Calculated properties

crystal & space group & system & method & remark & result \\
\hline
Tc2P3 & C2/m & (100) surface, 20.4 Å film & r2SCAN+SOC & - & mean density of states in a window of roughly ±0.2 eV centred on E$_F$ 0.351 states/eV per atom \\
PtTeY$_2$ & - & (11$\bar{2}$0)-oriented slab, about 12 Å thick (on the ordered crystal's own axes) & MS-B86bl & doubtful: the average over energy may be far from the value at the Fermi level itself, and can even change the other way & mean density of states in a window of roughly ±0.2 eV centred on E$_F$ 0.375 states/eV per atom \\
AgPt$_4$ & I4/m, tetragonal & (101) slab, 9.9 Å film & HSE & - & mean density of states in a window of roughly ±0.2 eV centred on E$_F$ 0.769 states/eV per atom \\
Au$_3$Bi$_2$Mg$_8$ & Cmmm, orthorhombic & (010) slab, 21.9 Å film & GGA-PBEsol & - & mean density of states in a window of roughly ±0.2 eV centred on E$_F$ 0.296 states/eV per atom \\
Y5HfN6 & C2/m & (010) surface, 10.1 Å film & HSE & - & mean density of states in a window of roughly ±0.2 eV centred on E$_F$ 0.212 states/eV per atom \\
PdCu2 & I4/mmm & (001) surface, 8.9 Å film & TM & - & mean density of states in a window of roughly ±0.2 eV centred on E$_F$ 0.340 states/eV per atom \\
FeGa$_6$Y$_2$ & - & (111)-oriented slab, about 15 Å thick (on the ordered crystal's own axes), with In for the outermost Ga & GGA-PBEsol & - & mean density of states in a window of roughly ±0.2 eV centred on E$_F$ 0.497 states/eV per atom; near-E$_F$ spin polarization -38.37 %; largest local magnetic moment (spin contribution) 2.112 μB \\
CaMg$_6$Y$_2$ & P6/mmm, hexagonal & (10$\bar{1}$0) slab, 15.6 Å film & HSE & - & mean density of states in a window of roughly ±0.2 eV centred on E$_F$ 0.854 states/eV per atom \\
Ge$_2$NiPd$_2$V & P2$_1$/m, monoclinic & (100) slab, 12.4 Å film & DFT-LDA & - & mean density of states in a window of roughly ±0.2 eV centred on E$_F$ 0.716 states/eV per atom \\
MoSiTi & P$\bar{6}$2m, hexagonal & (10$\bar{1}$0) slab, 5.9 Å film & GGA-PBEsol & - & mean density of states in a window of roughly ±0.2 eV centred on E$_F$ 0.994 states/eV per atom \\
Pt3Pd2 & I4/mmm & (110) surface, 3.9 Å film & r2SCAN+SOC & - & mean density of states in a window of roughly ±0.2 eV centred on E$_F$ 1.566 states/eV per atom \\
Fe$_3$MnNi & R3m, rhombohedral & - & HSE & - & mean density of states in a window of roughly ±0.2 eV centred on E$_F$ 0.428 states/eV per atom; near-E$_F$ spin polarization -53.23 %; largest local magnetic moment (spin contribution) 3.470 μB \\
MnTe$_6$Ti$_2$ & C2/m, monoclinic & - & TM & - & mean density of states in a window of roughly ±0.2 eV centred on E$_F$ 0.458 states/eV per atom; near-E$_F$ spin polarization 36.82 %; largest local magnetic moment (spin contribution) 3.280 μB \\
Co$_3$Cu & R$\bar{3}$m, rhombohedral & (11$\bar{2}$0) slab, 6.1 Å film & r²SCAN & - & mean density of states in a window of roughly ±0.2 eV centred on E$_F$ 0.679 states/eV per atom; near-E$_F$ spin polarization -61.58 %; largest local magnetic moment (spin contribution) 2.095 μB \\
In2Te & - & (100) film, about 9 Å thick, with Tl for the outermost In & HSEsol & - & mean density of states in a window of roughly ±0.2 eV centred on E$_F$ 0.332 states/eV per atom \\
CaGa$_4$NiPd$_2$ & R$\bar{3}$m, rhombohedral & (10$\bar{1}$0) slab, 6.0 Å film & N12 & - & mean density of states in a window of roughly ±0.2 eV centred on E$_F$ 0.515 states/eV per atom \\
Cr$_4$Mo$_3$ & I4/mmm, tetragonal & (110) slab, 8.4 Å film & HSE & - & mean density of states in a window of roughly ±0.2 eV centred on E$_F$ 0.617 states/eV per atom \\
BaGa$_2$Ge$_2$ & I4/mmm, tetragonal & - & r²SCAN & - & mean density of states in a window of roughly ±0.2 eV centred on E$_F$ 0.326 states/eV per atom \\
MoNb$_8$ & I4/mmm, tetragonal & (100) slab, 9.8 Å film & BEEF-vdW & - & mean density of states in a window of roughly ±0.2 eV centred on E$_F$ 1.190 states/eV per atom \\
Ca2Cu2Ga & Immm & - & mBEEF & - & mean density of states in a window of roughly ±0.2 eV centred on E$_F$ 0.457 states/eV per atom \\
Al$_6$CuNiPt$_2$ & P3m1, trigonal & (11$\bar{2}$0) slab, 6.2 Å film & GGA-PBEsol & - & mean density of states in a window of roughly ±0.2 eV centred on E$_F$ 0.406 states/eV per atom \\
Ga$_3$Mg$_3$PdPt$_2$ & P$\bar{6}$2m, hexagonal & (10$\bar{1}$0) slab, 18.1 Å film & r²SCAN & doubtful & mean density of states in a window of roughly ±0.2 eV centred on E$_F$ 0.330 states/eV per atom \\
Au$_3$MgZr$_2$ & P4/mmm, tetragonal & (101) slab, 11.9 Å film & GGA-PBEsol & - & mean density of states in a window of roughly ±0.2 eV centred on E$_F$ 0.839 states/eV per atom \\
BaIrPdIn2 & P4/nmm & (100) surface, 9.3 Å film & vdW-DF2 & - & mean density of states in a window of roughly ±0.2 eV centred on E$_F$ 0.586 states/eV per atom \\
AgAl$_3$Ta$_2$ & P6$_3$/mmc, hexagonal & (10$\bar{1}$0) slab, 13.4 Å film & r2SCAN+SOC & - & mean density of states in a window of roughly ±0.2 eV centred on E$_F$ 0.328 states/eV per atom \\
CaGa$_3$Zn & I$\bar{4}$m2, tetragonal & (100) slab, 6.2 Å film & GGA-PBEsol & doubtful & mean density of states in a window of roughly ±0.2 eV centred on E$_F$ 0.530 states/eV per atom \\
TiCoNiCu & - & (110) film, about 8 Å thick, with Al for the outermost Cu & HSE & - & mean density of states in a window of roughly ±0.2 eV centred on E$_F$ 0.244 states/eV per atom \\
Pd3Cu & P63/mmc & (0001) surface, 11.1 Å film & DFT-LDA & - & mean density of states in a window of roughly ±0.2 eV centred on E$_F$ 1.299 states/eV per atom \\
La$_2$PdRu & Fm$\bar{3}$m, cubic & (110) slab, 12.6 Å film & r2SCAN+SOC & - & mean density of states in a window of roughly ±0.2 eV centred on E$_F$ 0.695 states/eV per atom \\
AlCu$_2$Hf & P6$_3$/mmc, hexagonal & (10$\bar{1}$0) slab, 7.2 Å film & GGA-PBEsol & - & mean density of states in a window of roughly ±0.2 eV centred on E$_F$ 0.555 states/eV per atom \\
C$_4$HfMoNb$_2$ & C2/m, monoclinic & (010) slab, 7.9 Å film & BEEF-vdW & - & mean density of states in a window of roughly ±0.2 eV centred on E$_F$ 0.531 states/eV per atom \\
Fe2Al & I4/mmm & - & GGA-PBEsol & doubtful: it relaxed to a cell whose proportions differ from the given one's by over 8% & mean density of states in a window of roughly ±0.2 eV centred on E$_F$ 0.981 states/eV per atom; mean magnitude of the group velocity on the Fermi surface 2.441 10⁵ m/s; near-E$_F$ spin polarization 8.65 %; G$_H$ 77.29 GPa; VRH-averaged elastic modulus E 195.8 GPa; second-order elastic constant C$_{11}$ 176.8 GPa \\